Simulation summary

Crystal, System, Theory, Remark, Transition-state energy relative to the separately adsorbed reactants [eV], Reverse barrier referenced to the products adsorbed separately [eV]
the reaction BH3* + Cl* → BH2* + HCl* on Rh(211) precovered with 5.6 Cl per nm², 1.07 nm² cell, optB88-vdW//rev-vdW-DF2, "the same calculation in rev-vdW-DF2 missed its lab check on clean surfaces' barriers; the layer rearranges into a higher form than its reference, and a lower one may exist", 0.51, 0.40